Calculated properties

r2SCAN predicts that SrLa2Ga6 [P6/mmm] has a free-carrier plasma frequency of 3.13 eV, a Fermi-surface rms average of v_F of 4.42 ×10⁵ m/s, a ρ·λ of 24.0 ×10⁻¹⁶ Ω m², a minimum unscreened plasma frequency of 3.12 eV, a maximum plasma frequency of 3.13 eV and a resistivity–mean free path product along the best axis of 20.2 ×10⁻¹⁶ Ω m².

r2SCAN gives monoclinic BaCu(SeO3)2 [P2_1/c] a shear elastic modulus of 21.1 GPa, a Young's modulus (Y) of 53.6 GPa, a lateral contraction ratio ν of 0.27, a calculated density of 4.83 g cm⁻³, a bulk modulus of 37.9 GPa and an elastic anisotropy (universal index) of 0.78.

r2SCAN+rVV10 predicts that Y4GaTe2S [P2/m] has a minimum Y–Ga interatomic distance of 2.82 Å, a minimum Y–S interatomic distance of 2.84 Å and a minimum Y–Te interatomic distance of 3.08 Å.

r2SCAN gives tetragonal TiNbPd14 [P4/mmm] a real part of the dielectric function at 633 nm of -10 and an imaginary permittivity ε″ at 633 nm of 35.

r2SCAN+U gives monoclinic ZnFeSiO4·H2O [Cc] a formation energy of -1.90 eV per atom.

r2SCAN+rVV10 predicts that tetragonal BaAgInBi2 [I-4m2] has a modulus of the bismuth nuclear quadrupole coupling e²Qq/h of 425 MHz and a highest ν_NQR(Bi) of 65.2 MHz.

r2SCAN gives gamma-sodium tetraborate a mean atoms-in-molecules (AIM) charge on Na of 0.90 e, a mean atoms-in-molecules (AIM) charge on B of 2.43 e and a mean atoms-in-molecules (AIM) charge on O of -1.65 e.

r2SCAN gives cubic YRh4In [F-43m] a n(Y 4d) per atom summed over filled states of 2.1, a barycentre of the filled part of the Y 4d band referenced to the Fermi energy of -2.45 eV, a n(Rh 4d) per atom summed over filled states of 8.3, a barycentre of the filled part of the Rh 4d band referenced to the Fermi energy of -2.46 eV, a n(In 5s) per atom summed over filled states of 1.1 and a barycentre of the filled part of the In 5s band referenced to the Fermi energy of -6.27 eV.